Computed values

| compound | symmetry | system | theory | remark | result |
|---|---|---|---|---|---|
| ordered In0.125Al0.875N | #8 | Ga_Al defect, ordered alloy, Wyckoff position 2a, coordinated by 4 N at an average distance of 1.91 Å | r²SCAN with HSE06 band edges | - | single stable charge state of the dopant 0.00 e |
| zinc-blende Ge0.5Si0.5 | - | Hf_Ge defect | HSE | - | single stable charge state of the dopant 0.00 e |
| ScAl7N8 | Cm | Ga on Sc's site, an ordered alloy | r²SCAN with HSE06 band edges | - | single stable charge state of the dopant 0.00 e |
| gallium mononitride | - | B_Ga defect | r²SCAN with HSE06 band edges | - | single stable charge state of the dopant 0.00 e |
| germanium | - | Si_Ge defect | HSE | this method missed its lab check | single stable charge state of the dopant 0.00 e |
| gallium monophosphide | - | As_P defect | HSE | - | single stable charge state of the dopant 0.00 e |
| 4H-carborundum | - | K_i defect | HSE | the carriers may be the host's own; a lower state may be missing; a further charge may be stable; this method missed its lab check | single stable charge state of the dopant 1 e |
| ZnInGaO4 | R3m | Sc on Ga's site | HSE | a further charge may be stable | single stable charge state of the dopant 0.00 e |
| α-GeTe | R3m | Zn on Ge's site | DD-RSH-CAM | a further charge may be stable; this method missed its lab check | single stable charge state of the dopant 0.00 e |
| interstitial S inside the layer in free-standing monolayer 1T-ZrS2 | - | - | HSE | a further charge may be stable | q of the only stable charge state 0.00 e |
| CuAu-ordered GaAlAs2 | P-4m2 | Gd on Ga's site, an ordered alloy | DD-RSH-CAM | - | single stable charge state of the dopant 0.00 e |
| ceria (ceric oxide) | - | Na_i defect | r²SCAN with HSE06 band edges | a lower state may be missing; a further charge may be stable | single stable charge state of the dopant 1 e |
| aluminium arsenide | - | In_Al defect | HSE | - | single stable charge state of the dopant 0.00 e |
| indium mononitride | - | Y_In defect | DD-RSH-CAM | this method missed its lab check | single stable charge state of the dopant 0.00 e |
| red copper oxide | #224 | S_O defect | DD-RSH-CAM | - | single stable charge state of the dopant 0.00 e |
| 2H-moly disulfide | #194 | Te_S defect | r²SCAN+rVV10 with HSE06 band edges | - | single stable charge state of the dopant 0.00 e |
| ordered Ge0.25Si0.75 | #115 | Hf_Si defect, chemically ordered alloy, 2g lattice site, coordination shell of 2 Si and 2 Ge with mean radius 2.38 Å | HSE | this method missed its lab check | single stable charge state of the dopant 0.00 e |
| ordered inverse spinel dizinc stannate | #91 | Hf_Sn defect | r²SCAN with HSE06 band edges | - | single stable charge state of the dopant 0.00 e |
| 2H-molybdenum(IV) telluride | - | Se_Te defect | r²SCAN+rVV10 with HSE06 band edges | - | single stable charge state of the dopant 0.00 e |
| gallium(III) antimonide | - | Ni_i defect | r²SCAN+rVV10 with HSE06 band edges | a lower state may be missing; a further charge may be stable | single stable charge state of the dopant 0.00 e |
| CdI2-type hafnium(IV) sulfide | - | Zr_Hf defect | DD-RSH-CAM | - | single stable charge state of the dopant 0.00 e |
| zirconium(IV) oxide | #137 | Gd_Zr defect | r²SCAN with HSE06 band edges | a further charge may be stable; this method missed its lab check | single stable charge state of the dopant -1 e |
| ferroelectric orthorhombic hafnium(IV) oxide | - | Na_i defect | HSE | the carriers may be the host's own; a lower state may be missing; a further charge may be stable; this method missed its lab check | single stable charge state of the dopant 1 e |
| indium monophosphide | - | Bi_P defect | r²SCAN+rVV10 with HSE06 band edges | a further charge may be stable | single stable charge state of the dopant 0.00 e |